Simulation summary

- norsethite barium magnesium carbonate (space group R-3m), (10-14)-oriented surface, terminated by O over 2 O: DFT (r2SCAN) displacement of surface oxygen atoms away from the middle of the slab -0.08 Å
- Al₃O₃N (space group Pnma), (110)-oriented surface, terminated by a half layer of Al over Al₂O₃N and Al: DFT (r2SCAN) displacement of surface aluminum atoms away from the middle of the slab -1.21 Å
- Sc₃RuGa₂ (space group P4/mmm), (100)-oriented surface, terminated by a half layer of Sc over RuGa₂: DFT (r2SCAN) displacement of surface scandium atoms away from the middle of the slab -0.17 Å
- Cu[B(OH)4]Cl (space group P4/n), (001) surface, ending in Cl over 4 H: DFT (r2SCAN) displacement of surface chlorine atoms away from the middle of the slab -0.08 Å
- CaAl₆(SO₄)₄(OH)₁₂ (space group R-3m), (0001)-oriented surface, terminated by O (out of 4 O) over S, 3 O (out of 4 O) and 3 H: r²SCAN+rVV10 displacement of surface oxygen atoms away from the middle of the slab -0.02 Å
- ordered Ta₀.₅Nb₀.₅SiAs (space group P4mm), (100)-oriented surface, terminated by a half layer of TaSiAs over NbSiAs: DFT (r2SCAN) displacement of surface tantalum atoms away from the middle of the slab -0.27 Å, displacement of surface silicon atoms away from the middle of the slab -0.04 Å, displacement of surface arsenic atoms away from the middle of the slab -0.08 Å
- ScCoC2 (space group P4/nmm), (100) surface, ending in ScCoC2 over ScCoC2: DFT (r2SCAN) displacement of surface scandium atoms away from the middle of the slab -0.14 Å, displacement of surface cobalt atoms away from the middle of the slab -0.03 Å
- TiSnO₃ (space group P2₁/m), (111)-oriented surface, terminated by Sn (out of SnO) over O, O, O (out of SnO) and Ti: r²SCAN+rVV10 displacement of surface tin atoms away from the middle of the slab -0.23 Å